Simulation summary

Formula  Symmetry  Theory  Remark  Result
PtPdCo3  Imm2, orthorhombic  mBEEF  -  magnetic moment per atom 1.27 μB/atom
HfMnGaC  P-6m2, hexagonal  PBEsol+DMFT  -  calculated electronic band gap 0.00 eV
HfTiN2O  I4mm, tetragonal  r²SCAN  -  formation energy per atom -2.35 eV atom⁻¹
RuCo2IrRh2Al6  Pmm2, orthorhombic  vdW-DF-C09  -  N(E) within ~0.4 eV of E_F 0.303 states/eV per atom
ScRuSn5  P4/mmm, tetragonal  PET-OMat-S (machine-learned potential)  -  formation energy per atom -0.18 eV atom⁻¹
ordered Ta0.5Nb0.5Si  R-3m, rhombohedral  PET-MAD-S 1.6 (machine-learned potential)  without LO-TO splitting  top zone-centre optical mode 394 cm⁻¹
LaPt4ZnGa2  R-3m  r²SCAN  -  N(E) within ~0.2 eV of E_F 0.349 states/eV per atom
Cd6Rh2Pt  P-3m1, trigonal  SevenNet-0 (machine-learned potential)  -  stiffness matrix element C11 131.9 GPa; stiffness matrix element C12 91.59 GPa; stiffness matrix element C13 69.69 GPa; stiffness matrix element C33 142.6 GPa; stiffness matrix element C44 13.49 GPa